crystal & space group & system & theory & remark & result \\
\hline
HfTi3C2As2 & P3m1 & (11-20) surface, 6.4 Å film & HSE06 & - & E$_{vac}$ − E$_F$ 3.92 eV \\
double perovskite WCdBa$_2$O$_6$ & Fm$\bar{3}$m & substitutional lithium impurity at the cadmium site (LiCd), 1 out of 4 & PBEsol & - & maximum site-projected spin moment 0.048 μ_B \\
Ba2AgZn3 & Fmmm & neutral Ba vacancy (next to 2 Ag and 10 Zn), 24-atom cell, from the pure elements & PBEsol & - & defect formation enthalpy ΔH$_f$ 2.60 eV \\
Zn$_5$CdS$_4$Te$_2$ & P3m1 & substitutional arsenic impurity at the sulfur site (AsS) (site 4 of 4), 1 out of 16 & PBEsol & - & energy of substitution 2.10 eV \\
Au$_7$Sb$_3$ & P$\bar{1}$ & neutral gold vacancy defect (VAu) (site 1 of 4), supercell of 30 atoms & rev-vdW-DF2 & - & mean density of states in a window of roughly ±0.4 eV centred on E$_F$ 0.386 states/eV per atom \\
Ru2ZnAl3 & P4/mmm & (101) surface, 11.7 Å film & HSE06 & - & mean density of states in a window of roughly ±0.2 eV centred on E$_F$ 0.184 states/eV per atom \\
W$_2$Ta$_3$C$_5$ & Immm & - & MACE-MPA-0 (machine-learned potential) & - & lowest zone-centre optic mode frequency (negative when imaginary) 21.02 cm^-1 \\
CaAgF4 & I41/a & - & r2SCAN & - & V/N 13.7 Å³ per atom \\
SnCd$_3$Se$_4$ & I$\bar{4}$2m & - & LDA & - & calculated widest DOS gap near the Fermi level E$_F$ 0.824 eV; calculated HOMO-LUMO gap 0.824 eV \\
InAg$_3$Mg$_2$ & Cmmm & (010) face, 6.9 Å thick film & HSE06 & - & E$_{vac}$ − E$_F$ 4.22 eV \\
GaAl3PAs3 & P3m1 & neutral Cu interstitial, 32-atom cell, from the pure elements & PBEsol+D3 & doubtful: it includes the strain energy of another functional's geometry & defect formation enthalpy ΔH$_f$ 1.62 eV \\
GaIn$_5$Mg$_4$ & - & (001)-oriented slab, slab thickness of about 14 Å, indexed in the ordered cell, In atoms nearest the surface replaced with Hg & r2SCAN & - & calculated VBM–CBM gap 0.00 eV \\
Ga$_4$PdPt$_3$Ba$_2$ & C222 & neutral gallium vacancy defect (VGa) (site 2 of 3), 30-atom supercell, referenced to the pure elements & r²SCAN+SOC & doubtful: it includes the strain energy of another functional's geometry & defect formation enthalpy ΔH$_f$ 1.53 eV \\
CoIr$_3$ & Imm2 & (100) face, 4.0 Å thick film & r2SCAN & - & mean density of states in a window of roughly ±0.2 eV centred on E$_F$ 1.248 states/eV per atom; degree of spin polarisation around E$_F$ -20.77 %; maximum site-projected spin moment 2.224 μ_B \\
SnSi$_6$CGe$_6$ & Cm & substitutional bismuth impurity at the germanium site (BiGe) (site 6 of 6), 1 out of 18 & LDA & - & mean density of states in a window of roughly ±0.4 eV centred on E$_F$ 0.096 states/eV per atom \\
Nb$_2$ZrMgO$_8$ & P2 & substitutional vanadium impurity at the zirconium site, 1 out of 4 & r2SCAN & - & calculated widest DOS gap near the Fermi level E$_F$ 1.410 eV; calculated HOMO-LUMO gap 0.875 eV \\
InCaB$_2$O$_6$ & R$\bar{3}$ & substitutional zinc impurity at the indium site (ZnIn), 1 out of 4 & r2SCAN & - & cell length a 4.885 angstrom; cell parameter along the c axis 16.49 angstrom; mean dopant–neighbour distance over the 6 closest atoms 2.062 angstrom; volume change per atom -1.529 % \\
NaScP2S6 & Fdd2 & Bi substituting for S (site 2 of 3), 1 in 24 & r²SCAN+D3(BJ) & - & energy of substitution 2.70 eV \\
wurtzite-stannite ZnCu$_2$SiSe$_4$ & - & substitutional manganese impurity at the silicon site (MnSi), 1 out of 4 & PBEsol & - & cell spin magnetic moment 3 μ_B; maximum site-projected spin moment 3.344 μ_B \\
PbHfCa$_2$O$_6$ & P2$_1$/c & (010) face, 8.7 Å thick film & r2SCAN & - & EA 4.47 eV \\
Hg$_2$MgS$_3$ & Cmc2$_1$ & - & LDA & - & formation energy -0.66 eV/atom \\
Al$_3$Cu$_2$NiHf$_2$Sc & Amm2 & neutral aluminum-on-nickel antisite defect (AlNi), 36-atom supercell, referenced to the pure elements & r2SCAN & - & defect formation enthalpy ΔH$_f$ 1.46 eV \\
Bi$_4$Pt$_3$Te$_2$ & P31m & substitutional iodine impurity at the tellurium site (ITe), 1 out of 6 & r2SCAN & - & cell length a 7.144 angstrom; cell parameter along the c axis 5.547 angstrom; mean dopant–neighbour distance over the 3 closest atoms 2.808 angstrom; volume change per atom 0.719 % \\
ZrCuCsSe$_3$ & Cmcm & neutral cesium vacancy defect (VCs), 36-atom supercell, referenced to the pure elements & MACE-MPA-0 (machine-learned potential) & - & defect formation enthalpy ΔH$_f$ 2.09 eV \\